Calculated properties

WCl6 adsorbed on the clean Ru(0001) surface, coverage 0.99 per nm², intact | rev-vdW-DF2 (remark: at best metastable, as a reacted form is lower in r2SCAN+rVV10) | d_min(Cl_ads-Ru_surf): 2.37 Å
diamond cubic Si [Fd-3m], interstitial Mn, charge +2, spin 5/2, about Td symmetry, nucleus: Si with 4 Si at 2.35 to 2.36 Å, 4.54 Å from the atom with the most spin, mean of 12 alike | PBEsol on HSE06 geometries | Voronoi atomic spin population ρ: 0.010 electrons
dissociative attachment process e + PbCl4 → Cl + PbCl3⁻ in the gas phase | PBE0-D3(BJ)//ωB97X-D3(BJ) (remark: not checked against measurements) | minimum energy thermochemically required for the reaction at 0 K: -2.18 eV
hydrolysis of the Si-H bond of Si(SiH3)(SnH3)(OH)-H (SiGeSn cluster model) in water, 3 further explicit waters, in pure water, direct path with no adduct | PBE0-D3(BJ)/SMD//B3LYP-D4 (remark: this method missed its lab check) | overall free-energy barrier ΔG‡ (25 °C, largest climb from the reactants or any earlier minimum): 101.3 kJ/mol | log10 of the per-bond transition state theory rate in s⁻¹ at 25 °C in pure H2O: -5.0